Compound, Case, Theory, Remark, Isotropic average Tr(A)/3 of the ⁶⁹Ga hyperfine tensor [MHz], Smallest-magnitude ⁶⁹Ga A-tensor principal value [MHz], Principal value of A(⁶⁹Ga) with the second-largest magnitude [MHz], Principal ⁶⁹Ga hyperfine coupling constant of largest magnitude [MHz]
amorphous InGaZnO4, "Ga atom (neighbours O at 1.83, 1.86, 1.86 and 1.88 Å; nearest metal Zn at 3.08 Å; 4.58 Å from the defect) at an O vacancy (charge +1; the missing O was bonded to 1 In and 3 Zn; nearest metals Zn at 1.9 Å, Zn at 2.1 Å, In at 2.1 Å, Zn at 2.5 Å and Ga at 3.3 Å)", HSE06 on r2SCAN geometries, not checked against measurements; a learned potential made the glass; it may ionize in a larger cell; this method's Ga and In couplings were 30 to 70% too small in two measured radicals; the isotropic part lacks core polarization; this form is never the stable one in HSE06, 135, 131, 131, 143
Ga-Zn-O in the amorphous phase (Ga:Zn at. ratio 5:1), "Ga atom (neighbours O at 1.80, 1.84, 1.85 and 1.88 Å; nearest metal Ga at 3.09 Å; 4.49 Å from the defect) at an O vacancy holding one H (charge 0; as H on metal; the missing O was bonded to 3 Ga; nearest metals Ga at 1.7 Å, Ga at 1.9 Å, Ga at 2.1 Å, Ga at 3.4 Å and Ga at 3.5 Å)", HSE06 on r2SCAN geometries, not checked against measurements; a learned potential made the glass; it may ionize in a larger cell; this method's Ga and In couplings were 30 to 70% too small in two measured radicals; the isotropic part lacks core polarization; this form is never the stable one in HSE06, 195, 190, 190, 206
a-Ga2O3, "Ga atom (neighbours O at 1.88, 1.91, 1.93 and 2.09 Å; H at 1.69 Å; nearest metal Ga at 2.84 Å; 1.69 Å from the defect) at an O vacancy holding one H (charge 0; as H on metal; the missing O was bonded to 3 Ga; nearest metals Ga at 1.6 Å, Ga at 1.8 Å, Ga at 2.0 Å, Ga at 3.2 Å and Ga at 3.4 Å)", HSE06 on r2SCAN geometries, not checked against measurements; a learned potential made the glass; this method's Ga and In couplings were 30 to 70% too small in two measured radicals; the isotropic part lacks core polarization; this form is never the stable one in HSE06, 1005, 969, 971, 1074